Calculated properties

| formula | space group | system | method | ballistic conductance per unit area across the (001) plane [×10¹⁵ S/m²] | ballistic conductance per unit area across the (100) plane [×10¹⁵ S/m²] | ballistic conductance per unit area across the (110) plane [×10¹⁵ S/m²] | ballistic conductance per unit area across the (101) plane [×10¹⁵ S/m²] | ballistic conductance per unit area across the (111) plane [×10¹⁵ S/m²] |
|---|---|---|---|---|---|---|---|---|
| tetragonal Nb4NiSi | P4/mcc | r²SCAN geometry | PBEsol | 0.633 | 0.397 | 0.407 | 0.563 | 0.528 |